Formula, Symmetry, System, Method, Remark, Result
gallium monotelluride (GaTe), -, "sheet, +2% biaxial strain in its plane", DFT (PBEsol), -, ΔE vs. the undeformed cell 5.923 meV atom⁻¹; mean in-plane stress (σ_xx + σ_yy)/2 (negative in compression) 1.385 N/m
C15 MgZn2, Fd-3m, -3% biaxial strain in the (001) plane, r2SCAN meta-GGA, doubtful, ΔE vs. the undeformed cell 16.47 meV atom⁻¹
Al5As6Ga, "Pmm2, no. 25", "+2% uniaxial strain along [010], other dimensions held", PET-OMAD-S (machine-learned potential), -, ΔE vs. the undeformed cell 3.392 meV atom⁻¹; σ_uniaxial (tensile > 0) 2.338 GPa
Ge3N8PbSi2, "Pm, no. 6", "-3.6% uniaxial strain along [010], other dimensions held", PET-MAD-S 1.6 (machine-learned potential), -, ΔE vs. the undeformed cell 21.04 meV atom⁻¹; σ_uniaxial (tensile > 0) -15.62 GPa
Ag2AlCu2, "R3m, no. 160", "+3.6% uniaxial strain along [0001], other dimensions held", DFT (PBE), -, ΔE vs. the undeformed cell 9.101 meV atom⁻¹; σ_uniaxial (tensile > 0) 5.207 GPa
monoclinic zirconium(IV) molybdate, "C2/c, no. 15", +3% biaxial strain in the (010) plane, PET-OMat-S (machine-learned potential), -, ΔE vs. the undeformed cell 10.96 meV atom⁻¹; ⟨σ_∥⟩ (tension positive) 4.495 GPa
Ga4Te3Se, P3m1, +0.75% biaxial strain in the (0001) plane, PBE+D3(BJ), -, ΔE vs. the undeformed cell 0.736 meV atom⁻¹; ⟨σ_∥⟩ (tension positive) 0.639 GPa
O8Si3Sn, "C2, no. 5", -1.5% biaxial strain in the (001) plane, rigid-ion Morse (force field), -, ΔE vs. the undeformed cell 0.721 meV atom⁻¹; ⟨σ_∥⟩ (tension positive) -0.545 GPa
ZrHfO4, P-4m2, +1.2% uniaxial strain along [110], PET-OMat-S (machine-learned potential), -, ΔE vs. the undeformed cell 2.005 meV atom⁻¹; σ_uniaxial (tensile > 0) 4.760 GPa
CuGaO8W2, "P2, no. 3", +0.75% shear strain between [001] and [010], PET-MAD-S 1.6 (machine-learned potential), -, ΔE vs. the undeformed cell 0.088 meV atom⁻¹; τ_shear 0.418 GPa
Al2As2GaP, "P3m1, no. 156", -3.6% biaxial strain in the (0001) plane, DFT (PBEsol), -, ΔE vs. the undeformed cell 32.23 meV atom⁻¹; ⟨σ_∥⟩ (tension positive) -6.831 GPa
Ba2O6SnTi, "P4/mmm, no. 123", -1% biaxial strain in the (110) plane, MACE-MPA-0 (machine-learned potential), -, ΔE vs. the undeformed cell 2.487 meV atom⁻¹; ⟨σ_∥⟩ (tension positive) -2.944 GPa
Ti2W, "I4/mmm, no. 139", +1.5% biaxial strain in the (001) plane, PET-OMAD-S (machine-learned potential), -, ΔE vs. the undeformed cell 2.349 meV atom⁻¹; ⟨σ_∥⟩ (tension positive) 1.513 GPa
AlO6Sc3, "Cm, no. 8", "+1.6% uniaxial strain along [010], other dimensions held", DFT (PBE), -, ΔE vs. the undeformed cell 2.441 meV atom⁻¹; σ_uniaxial (tensile > 0) 4.562 GPa
C4Fe3Ru, "R3, no. 146", +3.38% shear strain between [11-20] and [1-100], PET-MAD-S 1.6 (machine-learned potential), -, ΔE vs. the undeformed cell 3.571 meV atom⁻¹; τ_shear 3.867 GPa
BiNa6P, "R-3m, no. 166", +1.2% biaxial strain in the (0001) plane, SevenNet-0 (machine-learned potential), -, ΔE vs. the undeformed cell 1.080 meV atom⁻¹; ⟨σ_∥⟩ (tension positive) 0.559 GPa
wurtzite BeTe, P63mc, -0.75% biaxial strain in the (0001) plane, RPBE, -, ΔE vs. the undeformed cell 1.330 meV atom⁻¹; ⟨σ_∥⟩ (tension positive) -1.031 GPa
Al11Ga, "Amm2, no. 38", +3.38% shear strain between [010] and [001], PET-MAD-S 1.6 (machine-learned potential), -, ΔE vs. the undeformed cell 1.674 meV atom⁻¹; τ_shear 1.020 GPa
MoSi4W, "P2, no. 3", "+3% biaxial strain in the (001) plane, other dimensions held", DFT (PBEsol), doubtful, ΔE vs. the undeformed cell 34.83 meV atom⁻¹
A15 AuTa3, -, "+1.5% biaxial strain in the (001) plane, other dimensions held", PET-OMat-S (machine-learned potential), -, ΔE vs. the undeformed cell 10.45 meV atom⁻¹; ⟨σ_∥⟩ (tension positive) 5.999 GPa
Al2Ga2O8Sn, "C2/m, no. 12", "+2% biaxial strain in the (100) plane, other dimensions held", PET-OMat-S (machine-learned potential), -, ΔE vs. the undeformed cell 11.45 meV atom⁻¹; ⟨σ_∥⟩ (tension positive) 7.612 GPa
In3P2As, P3m1, +2% biaxial strain in the (0001) plane, PBE+D3, -, ΔE vs. the undeformed cell 8.097 meV atom⁻¹; ⟨σ_∥⟩ (tension positive) 2.345 GPa
SC16 gallium monoarsenide, -, -3% biaxial strain in the (111) plane, Tersoff (force field), -, ΔE vs. the undeformed cell -11.56 meV atom⁻¹; ⟨σ_∥⟩ (tension positive) -2.035 GPa
Nb2O10Zr3, "C2/m, no. 12", -1.6% uniaxial strain along [100], MACE-MPA-0 (machine-learned potential), -, ΔE vs. the undeformed cell 1.216 meV atom⁻¹; σ_uniaxial (tensile > 0) -2.188 GPa